According to LDA, monoclinic Al1 Sc1 Te3 (space group P2_1/m, no. 11) (remark: doubtful) has a hole effective mass mh* harmonically averaged over directions of 0.462 m_e.

At the r²SCAN level, monoclinic Ge1 O8 Sc4 (space group C2/m, no. 12) (remark: doubtful) shows a hole effective mass mh* harmonically averaged over directions of 6.701 m_e.

At the TASK level, cubic Cs1 Rb1 S1 Zn1 (space group F-43m, no. 216) shows a hole effective mass mh* harmonically averaged over directions of 1.245 m_e.

According to r2SCAN+SOC, tetragonal Ge5 S1 Se2 Te2 (space group I4mm, no. 107) has a hole effective mass mh* harmonically averaged over directions of 0.085 m_e.

At the r²SCAN level, rhombohedral S3 Se3 Ti1 Zr2 (space group R3, no. 146) shows a hole effective mass mh* harmonically averaged over directions of 0.279 m_e.

At the GGA-PBEsol level, tetragonal Be2 Cu1 Sc1 Te4 (space group I-42m, no. 121) shows a hole effective mass mh* harmonically averaged over directions of 0.667 m_e, a Hill shear modulus of 16.32 GPa, a VRH Young's modulus of 44.49 GPa, an elastic tensor component C11 of 66.10 GPa and an elastic tensor component C12 of 41.54 GPa.

According to LDA, monoclinic Br3 Ca1 Cl1 In1 Tl1 (space group Cm, no. 8) (remark: doubtful: it relaxed to a cell whose proportions differ from the given one's by over 8%) has a hole effective mass mh* harmonically averaged over directions of 1.383 m_e.

At the r²SCAN level, trigonal Li3 S3 Sc2 Te3 Y1 (space group P31m, no. 157) shows a hole effective mass mh* harmonically averaged over directions of 0.365 m_e, a frequency of the highest optical mode at Γ in the computed cell of 386.8 cm^-1 and an energy of mixing ΔE_mix (reference states: LiYSTe and LiScSTe, both in space group P3m1) of 4.925 meV atom⁻¹.

At the LDA level, orthorhombic Ca2 O4 Si1 (space group Fddd, no. 70) shows a hole effective mass mh* harmonically averaged over directions of 1.492 m_e.

At the GGA-PBEsol level, tetragonal Cd2 Cs1 P2 Rb1 (space group P4mm, no. 99) shows a hole effective mass mh* harmonically averaged over directions of 0.456 m_e, a Hill shear modulus of 15.72 GPa, a VRH Young's modulus of 38.62 GPa, an elastic tensor component C11 of 65.26 GPa and an elastic tensor component C12 of 11.97 GPa.

According to AK13, triclinic Al1 Ga1 Mg1 S1 Se1 Te2 (space group P1, no. 1) has a hole effective mass mh* harmonically averaged over directions of 1.249 m_e.

According to GLLB-SC, rock-salt KCl has a hole effective mass mh* harmonically averaged over directions of 2.000 m_e.